Computed values

Formula; Method; Nearest-neighbor C distance at the lowest-energy site [Å]; Vertical adatom height in the most favourable adsorption site, referenced to the clean surface's outermost atom [Å]; Bader charge in the ground-state adsorption site [e]; abs(ms) of the adatom from Hirshfeld partitioning, lowest-energy adsorption site [μ_B]
a single Bi adatom on bare TaC(100); r2SCAN+rVV10; 2.28; 2.15; -0.11; 0.00